Simulation summary

Crystal, System, Method, Remark, Site-projected s spin magnetisation (PAW sphere) [electrons], p component of the local spin magnetization in the PAW sphere [electrons], Local d spin magnetization in the PAW sphere [electrons]
non-crystalline InGaZnO4, "In atom (neighbours O at 2.05, 2.08, 2.12, 2.13 and 2.45 Å; nearest metal Ga at 3.03 Å; 4.11 Å from the defect) at an O vacancy (charge +1; the missing O was bonded to 1 In and 3 Zn; nearest metals Zn at 2.0 Å, In at 2.1 Å, Zn at 2.2 Å, Zn at 2.5 Å and Zn at 3.4 Å)", LAK on r2SCAN geometries, a learned potential made the glass; it may ionize in a larger cell; this form is never the stable one in HSE06, 0.004, 0.001, 0.000